[r2SCAN-D4/SMD//B3LYP-D4 with no outer waters] formation of trigonal-bipyramidal [In(OH)2(H2O)3]⁺(aq) from octahedral [In(OH)2(H2O)4]⁺(aq) (both singlets), water in the balanced reaction taken as liquid (remark: not checked against measurements): Gibbs energy change under standard-state conditions at 25 °C = 16.2 kJ mol⁻¹
[scalar-relativistic Hartree-Fock] isolated neutral Al–Ta atom pair, lowest-energy electronic solution found, vs. two non-interacting atoms (remark: not checked against measurements): interaction energy ΔE_int at 0.25 Å = 8972.1 eV, interaction energy ΔE_int at 0.3 Å = 5685.8 eV, interaction energy ΔE_int at 0.35 Å = 3791.1 eV, interaction energy ΔE_int at 0.4 Å = 2636.4 eV, interaction energy ΔE_int at 0.45 Å = 1884.9 eV, interaction energy ΔE_int at 0.5 Å = 1366.4 eV
[G₀W₀@r2SCAN + r2SCAN relaxation energies] Cu2O (dicopper oxide) (Pn-3m, #224), substitutional molybdenum on the copper site (remark: spin-orbit coupling matters here, and is left out; less sure for a partly filled d or f shell; a doubtful quasiparticle; not converged with the cell's size; not checked against measurements): E(0/-1) - E_VBM = 1.46 eV
[DFT (r2SCAN)] TiAlN2 (I41/amd, #141), vacancy-assisted ruthenium migration, ordered compound, not a random alloy, X_N–V_N pair (X = migrating atom) (remark: this method missed its lab check; a lower path may be missing): activation energy of diffusion at a fixed vacancy concentration = 2.52 eV
[DFT (PBEsol)] alpha-cristobalite SiO2 (101) surface carrying 4.9 × 10¹⁴ single silanols/cm², band of the twist of SiH2 bonded to I and O (mixed with the rock of SiH2 bonded to I and O; one mode per cell) at the reacting site after the step O-H* + SiH2I2 → O-SiH2I* + HI, simulation cell of 1.6 nm² (remark: not checked against measurements; the product may have lower forms): per-cell infrared absorption intensity for light polarized normal to the surface = 1.2 km/mol
[rev-vdW-DF2] H/Si(111) at 1 ML coverage (one H atop each surface Si), band of the bend of SiH bonded to three Si (10 modes per cell) at the reacting site before the step Si-H* + Hf(NEtMe)4 → Si-Hf(NEtMe)3* + HNEtMe, simulation cell of 1.2 nm² (remark: not checked against measurements): per-cell infrared absorption intensity for light polarized normal to the surface = 0.0 km/mol
[rev-vdW-DF2//r2SCAN+rVV10] (010)-oriented YF3 surface, ligand transfer F* + SiHCl(CH3)2 → Cl* + SiHF(CH3)2, which hands Cl to a top Y atom (originally bonded to 8 F), cell area 1.66 nm² (remark: not checked against measurements): initial-state adsorption energy E_ads (negative values indicate binding) = -0.48 eV, reaction energy from the separated reactants to the separated products = -0.20 eV, reaction energy before product desorption, relative to the separated reactants = -0.80 eV, energy to desorb the gaseous product = 0.60 eV
[r2SCAN+rVV10//rev-vdW-DF2] surface reaction Al(CH3CH(CH2)CH3)2Cl(ads) → Al(CH3CH(CH2)CH3)2(ads) + Cl(ads) on Al3Ti(110) with Al termination (remark: the same calculation in rev-vdW-DF2 missed its lab check): forward activation barrier from the adsorbed reactant = 0.39 eV, transition-state energy relative to the gas-phase reactant = -1.19 eV